Calculated properties

Formula & System & Theory & Remark & C_Q (e²qQ/h) of ⁷¹Ga [MHz] & Electric-field-gradient (EFG) asymmetry η \\
\hline
amorphous InGaZnO4 & Ga atom (neighbours O at 1.79, 1.85, 1.88 and 1.92 Å; nearest metal Ga at 3.09 Å; 2.33 Å from the defect) at interstitial H (charge +1; as a hydroxyl; nearest metals Zn at 2.2 Å, Ga at 2.3 Å, In at 2.4 Å, In at 2.6 Å and Zn at 2.7 Å) & DFT-r2SCAN & such values missed their lab check; a learned potential made the glass; the sign means little, as η is near 1 & 20.4 & 0.92 \\